PtWSi (space group Pnma) by PBE+rVV10L → calculated band gap 0.00 eV
Pb2CrReO6 (space group Fm-3m) by PBE (remark: doubtful) → magnetic moment 0.10 μB/atom